First-principles data

We ran GGA-PBEsol on V3NbCo2 [P4/mmm] and found that its DOS within ~0.2 eV of E_F is 1.466 states/eV per atom, its spin polarization near the Fermi level is 14.36 %, its maximum atom-resolved spin moment is 0.772 μ_B, its modulus of rigidity (Hill average) is 24.19 GPa, its aggregate Young's modulus Y (VRH) is 69.65 GPa and its C11 is 235.8 GPa. We ran r²SCAN+D3(BJ) on C5H4N2O2 [P21/m] (remark: without LO-TO splitting) and found that its highest phonon wavenumber at q = 0 (without LO–TO splitting) is 3244 cm⁻¹. We ran GGA-PBEsol on PtAu5 [C2/m] and found that its DOS within ~0.2 eV of E_F is 0.354 states/eV per atom. When Mn2CrSiS6 [R3] is calculated with GGA-PBEsol, the DOS within ~0.2 eV of E_F is 0.430 states/eV per atom, the spin polarization near the Fermi level is -98.58 % and the maximum atom-resolved spin moment is 2.394 μ_B. We ran MACE-MPA-0 (machine-learned potential) on MnPtCoGe [F-43m] (remark: without LO-TO splitting) and found that its highest phonon wavenumber at q = 0 (without LO–TO splitting) is 212 cm⁻¹. We ran r²SCAN+D3(BJ) on SbS2 [C2/m] ((001) in-plane biaxial strain of +1.5%) (remark: doubtful) and found that its harmonic average of the effective mass of holes over crystal directions is 0.498 m_0. When CsCl-type TiIr is calculated with r²SCAN (remark: doubtful), the average band velocity magnitude at E_F is 2.928 10⁵ m/s. When a free-standing 2D crystal of Sn2HfS6 is calculated with MACE-MPA-0 (machine-learned potential) (remark: without LO-TO splitting), the highest phonon wavenumber at q = 0 (without LO–TO splitting) is 310 cm⁻¹. We ran r²SCAN on Ir2Ga5 [C2/c] and found that its DOS within ~0.4 eV of E_F is 0.167 states/eV per atom. We ran MS2 on HfZrSi2C4 [P3m1] ((0001) in-plane biaxial strain of +4.5%) and found that its median optical transition energy E_med is 4.513 eV, its strain energy is 49.24 meV atom⁻¹ and its half-trace of the in-plane stress tensor (compression negative) is 12.61 GPa. When LiSeAsS [Cm] (+1% (100) biaxial strain, out-of-plane dimension fixed) is calculated with HSE, the threshold energy for strong absorption (10 per micrometer) is 1.010 eV, the reflectivity R(λ = 589 nm) is 40.45 %, the n at 589 nm is 3.431, the Im(ñ) at 589 nm is 1.848, the n at 193 nm is 2.366 and the Im(ñ) at 193 nm is 1.444. When Pd9CuSn2 [P4/mmm] (uniaxial [110] strain of -2%) is calculated with r²SCAN, the a is 3.947 Å, the c is 11.88 Å, the ρ is 11.30 g/cm^3, the mean NN distance is 2.745 Å, the shortest center-to-vertex distance in the Sn coordination polyhedron is 2.765 Å and the longest Sn–X distance (X = first-shell neighbor) is 2.858 Å. When TaNb3As2P2 [Cm] ((001) in-plane biaxial strain of +2.25%) is calculated with r²SCAN+rVV10, the mean atomic volume is 17.2 A^3/atom. We ran r²SCAN on MgHg3Se4 [Pc] (remark: doubtful: the gap is so narrow that the bands may be crossed or inverted) and found that its calculated bandgap is 0.13 eV. We ran HSE on SrCu2O2 [I4_1/amd] ((110) in-plane biaxial strain of +0.5%) and found that its mean atomic volume is 14.9 A^3/atom. When Y6AgIn5 [Cmmm] (+0.8% uniaxial strain along [001]) is calculated with r²SCAN, the a is 5.288 Å, the b-axis length is 15.88 Å, the c is 7.488 Å, the ρ is 6.421 g/cm^3, the mean NN distance is 3.205 Å and the shortest center-to-vertex distance in the Y coordination polyhedron is 3.180 Å. When AgSnCl3 [P1] is calculated with GGA-PBEsol, the Debye temperature from elastic constants is 94.79 K. When MnCoZn2 [I4/mmm] (pressurized to 6 GPa) is calculated with LDA, the DOS within ~0.2 eV of E_F is 0.514 states/eV per atom, the average band velocity magnitude at E_F is 4.404 10⁵ m/s, the spin polarization near the Fermi level is -38.75 % and the maximum atom-resolved spin moment is 3.374 μ_B. When PdPt3In4 [Im-3m] (-0.75% uniaxial strain along [110]) is calculated with HISS+SOC, the DOS within ~0.2 eV of E_F is 0.277 states/eV per atom, the strain energy is 0.013 meV atom⁻¹ and the applied uniaxial stress (σ > 0 for tension) is 0.068 GPa. When Ge3Bi2Te6 [R3m] (uniaxial strain ∥ [11-20]: +1.5%, transverse dimensions constant) is calculated with r²SCAN+rVV10, the mean NN distance is 2.935 Å, the shortest center-to-vertex distance in the Bi coordination polyhedron is 3.039 Å and the longest Bi–X distance (X = first-shell neighbor) is 3.261 Å. When NbMoB2 [Amm2] is calculated with AM05, the DOS within ~0.2 eV of E_F is 0.383 states/eV per atom and the average band velocity magnitude at E_F is 5.570 10⁵ m/s. When H4Hg2N2BrCl [Pmm2] is calculated with HSE, the mean atomic volume is 16.5 A^3/atom. We ran SevenNet-l3i5+D3(BJ) (machine-learned potential) on lapieite (CuNiSbS3) ((001) in-plane biaxial strain of -1%) (remark: doubtful: it relaxed to a cell whose proportions differ from the given one's by over 8%) and found that its strain energy is 0.740 meV atom⁻¹ and its half-trace of the in-plane stress tensor (compression negative) is -0.667 GPa. We ran AM05 on SiGe7 [P-4m2] (uniaxial [001] strain of -3%) and found that its mean atomic volume is 22.5 A^3/atom.